Simulation summary

| Compound | Space group | Case | Functional | Remark | Result |
|---|---|---|---|---|---|
| TiNbMoCu | F-43m | +1% biaxial strain in the (001) plane, other dimensions held | DFT-r2SCAN | - | DOS near E<sub>F</sub> (about ±0.2 eV) 0.953 states/eV per atom; Fermi-surface average of v<sub>F</sub> 3.418 10⁵ m/s; strain energy per atom 3.548 meV atom⁻¹; mean in-plane stress σ<sub>∥</sub> (positive = tensile) 3.690 GPa |
| Sr<sub>3</sub>PBr<sub>3</sub> | Pm-3m | on the lattice of Ca3PBr3 | DFT-PBEsol | without LO-TO splitting | highest optical phonon frequency at Γ 249 1/cm |
| Ru<sub>2</sub>GeSb | Pmc2<sub>1</sub> | - | DFT-r2SCAN | - | electron-phonon resistivity at 300 K 86.8 μΩ cm |
| Zr<sub>2</sub>Sn<sub>3</sub>S<sub>4</sub>Se<sub>6</sub> | P3m1 | - | PBEsol0 | - | calculated electronic band gap 1.58 eV |
| Ba<sub>5</sub>Sb<sub>2</sub>OTe | P4/mmm | - | DFT-HSE06 | - | average volume per atom 38.6 Å³/atom |
| HfVInC | P-3m1 | on the lattice of TiVInC | DFT-r2SCAN | - | DOS near E<sub>F</sub> (about ±0.2 eV) 0.571 states/eV per atom |
| HfTi<sub>2</sub>S<sub>3</sub> | P-62c | - | PET-OMAD-S (machine-learned potential) | - | bulk modulus K 145 GPa |
| Ba2FeLi | R3m | - | DFT-r2SCAN | - | E<sub>form</sub> 0.43 eV/atom |
| Al<sub>4</sub>AsSb<sub>3</sub> | I-42m | - | PET-OMat-S (machine-learned potential) | - | E<sub>form</sub> -0.22 eV/atom |
| InGa<sub>2</sub>AlO<sub>6</sub> | R-3 | - | HLE16 | - | average high-frequency dielectric constant 3.376; zero-frequency electronic refractive index (directional average) 1.837; Δn (n<sub>e</sub> − n<sub>o</sub>) -0.145 |
| CdHfN<sub>2</sub> | R-3m | +1.6% biaxial strain in the (0001) plane | DFT-HSE06 | - | calculated electronic band gap 2.73 eV |
| LiSrP | P-6m2 | +2.4% biaxial strain in the (11-20) plane, other dimensions held | SG4 | - | strain energy per atom 7.974 meV atom⁻¹; mean in-plane stress σ<sub>∥</sub> (positive = tensile) 2.428 GPa |
| ScZrRuIr | F-43m | - | DFT-HSE06 | - | bulk modulus K 192 GPa |
| H4NF | P63mc | at 6 GPa | TPSSh | - | calculated electronic band gap 7.84 eV |
| MgPbGeO<sub>4</sub> | Pmc2<sub>1</sub> | - | DFT-HSE06 | - | average volume per atom 12.8 Å³/atom |
| Zr2VC3 | I4/mmm | - | PET-OMat-S (machine-learned potential) | - | average volume per atom 11.8 Å³/atom |